{"compound": "gas-phase dissociation SiF2(NHMe) → SiF2 + NHMe", "method": "CCSD(T)//ωB97X-D3(BJ)", "remark": "not checked against measurements", "BDE(0 K) [eV]": 2.27}
{"compound": "gas-phase dissociation TiCl(OMe) → TiCl + OCH3", "method": "B2GP-PLYP-D3(BJ)//ωB97X-D3(BJ)", "remark": "not checked against measurements", "BDE(0 K) [eV]": 4.95}